Q: What does a mean-field microkinetic model on optB88-vdW//rev-vdW-DF2 (worse than guessing on published processes) give for the RhCp(cod)/CH3OH thermal ALD process for Rh on Rh(211) (doses: 10 Pa for 2 s then 100 Pa for 10 s, with 5 s purges, cod: 1,5-cyclooctadiene) (remark: this model missed its lab check; every site acts as a step edge in the model; the precursor already loosens a ligand as it lands; the model has no sink for the precursor's carbon, so any that stays limits growth; no growth of Rh, with solid C favoured; that may be false, as this functional puts deposition too far uphill)?
A: The net growth per cycle (GPC) of Rh at 100 °C is 0.00 atoms/nm², the net growth per cycle (GPC) of Rh at 200 °C is 0.00 atoms/nm² and the net growth per cycle (GPC) of Rh at 400 °C is 0.00 atoms/nm².